DFT results

Q: What does r2SCAN+rVV10 give for an unsupported (001) nanosheet comprising 6 cationic layers of t-Hf0.5Zr0.5O2 (P42/nmc) (indexed on a 3.6 × 3.6 × 5.2 Å cell, Hf and Zr in alternate planes, at +3% biaxial strain, bare, held to its symmetry) (remark: not checked against measurements)?
A: The energy of the corresponding bulk at the same strain with respect to unstrained monoclinic (P21/c) bulk is 202.8 meV per cation.